Calculated properties

TlMnVBr6 (P312), neutral V interstitial, 27-atom cell, from the pure elements
functional: MACE-MPA-0 (machine-learned potential)
defect formation enthalpy ΔH_f: 1.20 eV

ordered PbS0.5Se0.5 (Pm, monoclinic), neutral missing S atom (site 2 of 3), 24-atom host supercell, chemical potentials taken from the elemental phases
functional: PET-OMat-S (machine-learned potential)
defect formation enthalpy ΔH_f: 2.20 eV

Fe3Co4Si (I4/mmm, tetragonal), neutral missing Si atom, 32-atom host supercell, chemical potentials taken from the elemental phases
functional: MACE-MPA-0 (machine-learned potential)
defect formation enthalpy ΔH_f: 3.01 eV

Hf3Zr2CN4 (C2/m, monoclinic), neutral missing Hf atom (site 1 of 2), 30-atom host supercell, chemical potentials taken from the elemental phases
functional: GGA-PBEsol
defect formation enthalpy ΔH_f: 3.20 eV

Nb4Mn5Al (P4/mmm, tetragonal), neutral missing Nb atom (14-fold site), 40-atom host supercell, chemical potentials taken from the elemental phases
functional: MACE-MPA-0 (machine-learned potential)
defect formation enthalpy ΔH_f: 3.32 eV

AuAgIn4 (P4/mmm, tetragonal), neutral missing Au atom, 24-atom host supercell, chemical potentials taken from the elemental phases
functional: vdW-DF3-opt2
remark: doubtful: it includes the strain energy of another functional's geometry
defect formation enthalpy ΔH_f: 0.96 eV

ordered Cd0.75Zn0.25Se0.75Te0.25 (Pmm2, orthorhombic), neutral missing Zn atom, 32-atom host supercell, chemical potentials taken from the elemental phases
functional: LDA
remark: doubtful: it includes the strain energy of another functional's geometry
defect formation enthalpy ΔH_f: 2.79 eV

SbSe2, neutral Se vacancy in a sheet, 48-atom cell, Se-rich
functional: r²SCAN
remark: doubtful
defect formation enthalpy ΔH_f: -0.07 eV